Calculated properties

tetragonal P42/nmc HfO2 (100) film sandwiched between Pt(110) electrodes under short-circuit conditions, 8 cation planes, film clamped to the polar phase's lattice, pseudocubic indices, fourfold axis in-plane along the polar phase's long axis, fcc Pt strained to the film, abrupt single-domain model / PBEsol on r2SCAN+rVV10 geometries (remark: not checked against measurements; the electrode is strained by up to 6.2%; the film didn't stay uniform, so its phase and any polarization are only the starting ones; an electrode reconstructed; an electrode reconstructed in the reference capacitor) / energy relative to the same capacitor with a polar film 54 meV per formula unit